B-tantalum(V) oxide, +2.25% shear strain between [001] and [010] by PET-OMat-S+D3(BJ) (machine-learned potential) => strain energy per atom 2.655 meV per atom, τ_shear 3.086 GPa
trigonal ordered GaSe0.5S0.5 (P3m1, No. 156), +3% uniaxial strain along [1-100], other dimensions held by SevenNet-l3i5+D3(BJ) (machine-learned potential) => strain energy per atom 5.538 meV per atom, uniaxial normal stress (compression negative) 2.505 GPa
monoclinic SbP4TaO10 (Pc, No. 7), -0.5% biaxial strain in the (010) plane by DFT-PBE => strain energy per atom 0.159 meV per atom, mean biaxial stress (tension positive) -0.288 GPa
monoclinic cobalt nickel silicide Co4NiSi10 (C2/m, No. 12), +1.6% uniaxial strain along [001], other dimensions held by GFN1-xTB (tight binding) => strain energy per atom 2.160 meV per atom, uniaxial normal stress (compression negative) 2.800 GPa